When the model's 56 O atoms bonded to three Al in the amorphous Al2O3 in a stack of Al2O3 on 4H-SiC(0001) is calculated with PBEsol on HSE06 geometries (remark: atoms' shifts narrowly missed their lab check; one small model of the interface), the mean initial-state O 1s BE shift vs. the mean line inside the a-Al2O3 is 0.04 eV, the minimum initial-state O 1s core-level shift relative to the mean line inside the amorphous Al2O3 is -1.39 eV and the maximum initial-state O 1s binding energy minus the corresponding average inside the amorphous Al2O3 is 1.33 eV.
When the reaction in which HF2⁻ cleaves the Hf–N bond of Hf(OH)3-NHHf(OH)3, a model fragment of an oxidised hafnium nitride surface, in an aqueous medium (with 3 extra explicit water molecules and 1 M etchant, route where the new group first attaches to the metal) is calculated with r²SCAN-D4/SMD//B3LYP-D4 (remark: this method missed its lab check; the change with temperature is unreliable; the metal has fewer neighbors than in many solids, so may react far more easily than its film; the metal may hold too few waters; ωB97M-V's barriers on metals are below measured ones; forms with a further bridge, which can be much lower, were left out), the log₁₀(k_TST/s⁻¹) per bond (80 °C, [etchant] = 1 M) is -0.3.
When Nb7B6C3 (space group Cmmm) (r2SCAN structure, axes a < c < b) is calculated with HSE06 + Boltzmann transport with a constant mean free path (remark: not checked against measurements), the three-axis-averaged transverse orbital Δρ/ρ(0) at Bℓ = 100 T nm (ℓ the mean free path) is 5.8 %, the three-axis-averaged transverse orbital Δρ/ρ(0) at Bℓ = 1000 T nm (ℓ the mean free path) is 120 %, the orbital Δρ∥/ρ0 averaged over three axes at Bℓ = 100 T·nm is 2.8 % and the orbital Δρ∥/ρ0 averaged over three axes at Bℓ = 1000 T·nm is 31 %.
We ran r2SCAN meta-GGA on a Ga atom (neighbours O at 1.81, 1.87 and 1.87 Å; H at 1.60 Å; nearest metal Zn at 3.04 Å; 1.6 Å from the defect) at an O vacancy holding two H (charge +2; as one H on metal and a hydroxyl; the missing O was bonded to 2 In, 1 Ga and 1 Zn; nearest metals Ga at 1.8 Å, In at 2.2 Å, Zn at 2.5 Å, In at 2.5 Å and In at 3.6 Å) in amorphous multicomponent oxide with In, Ga and Zn cations in a mole ratio of 2:3:1 (remark: such values missed their lab check; a learned potential made the glass) and found that its ⁷¹Ga C_Q is 14.2 MHz and its asymmetry ηQ of the quadrupole coupling tensor is 0.80.
We ran PBEsol on HSE06 geometries on the Al_{Zn}-V_{In} associate in InGaZnO4 (space group No. 10) (Ga and Zn ordered in rows, charge -1, spin 1/2, on the In site with 6 O at a mean 2.19 Å, about Cs symmetry, nucleus: Al with 4 O at 1.75 to 1.84 Å, part of the defect, 5.74 Å from the atom with the most spin) and found that its aluminum-27 nuclear quadrupole coupling eQV_zz/h is -2.27 MHz and its ∫(ρ↑ − ρ↓) dV over the atom's Voronoi cell is 0.000 electrons.
When a Zr atom (bonded to 7 O at 1.96 to 2.41 Å; 0.3 Å into the amorphous SiO2 from the SiO2/ZrO2 interface nearest the channel's lower face) in a stack of ZrO2/SiO2/Si(001) is calculated with r²SCAN ΔSCF on HSE06 geometries (remark: atoms' shifts narrowly missed their lab check; one small model of the interface; a final state kept from drawing electrons into an empty level; includes this model's interface dipole), the Zr 3d BE shift (reference: mean peak position inside the amorphous ZrO2 film) is 0.14 eV.
When a NiSi(101) slab (space group No. 62) (outer planes as cut: Ni/Ni/Ni/Ni at depths of 0.0/0.1/1.4/1.5 Å, axes: 5.2 × 3.4 × 5.6 Å) is calculated with optB88-vdW//rev-vdW-DF2 (remark: not checked against measurements), the E_surf (at mid-range chemical potentials) is 3.33 J m⁻².
When the B_{Ge}-H_{i} associate in alpha-Ge (at the measured lattice, charge 0, C3v symmetry, local vibrational mode: the 3rd highest of 4) is calculated with r2SCAN meta-GGA (remark: less sure, as it changed much in a smaller cell), the mode kinetic energy fraction on the defect B is 0.90, the mode kinetic energy fraction on the defect H is 0.03, the kinetic energy fraction of the mode localized on a Ge neighbor at 1.74 Å from the defect H is 0.03 and the angular deviation from ⟨111⟩ of the motion of the boron atom in the defect is 2 °.
When the etch step (*N)2(*NH)SiF + HF(g) → (*N)2SiF2···*NH2 (HF adding across the Si-N back bond (to *NH), with a neighbouring group of the surface as the proton's relay) on OH/NH-terminated β-Si3N4(0001) (6.0 OH/nm², 6.0 NH/nm²) (1.50 nm² slab model) is calculated with r²SCAN+rVV10 (remark: the surface is metastable, as it has a lower form), the ΔZPE‡ (relative to the adsorbed state) is -0.03 eV, the zero-point correction to the barrier measured from the separated reactants is 0.06 eV, the vibrational zero-point correction to ΔE_ads of the unreacted molecule is 0.09 eV and the ZPE correction to the reaction energy (separated reactants → product) is 0.15 eV.
We ran r²SCAN on HSE06 geometries on Mo_{i} in monoclinic HfO2 (charge +1, spin 1/2, about C1 symmetry, nucleus: O with 1 Mo at 2.10 Å and 3 Hf at 2.10 to 2.18 Å, 2.1 Å from the atom with the most spin) and found that its CQ(¹⁷O) is -2.09 MHz and its ∫(ρ↑ − ρ↓) dV over the atom's Voronoi cell is 0.024 electrons.
When Cu diffusing by the vacancy mechanism in Ti2N (space group No. 136) (on the Ti sublattice, in a pair with one Ti vacancy) is calculated with RPBE on r²SCAN geometries (remark: the same calculation in r2SCAN missed its lab check), the activation energy for diffusion with a frozen-in vacancy concentration is 1.79 eV.
We ran HSE06 ΔSCF on r²SCAN geometries on Ta_{Ga} in beta-Ga2O3 (charge +2, on the Ga site with 6 O at 1.94 to 2.07 Å, atom: Ga with 6 O at 1.90 to 2.18 Å, 3.1 Å from the defect) (remark: such values missed their lab check, which had only other elements) and found that its Ga 2p binding energy shift with respect to the corresponding site in the pristine bulk is 0.98 eV and its Ga 2p core-level binding energy shift relative to the average over Ga sites in the perfect crystal is 0.94 eV.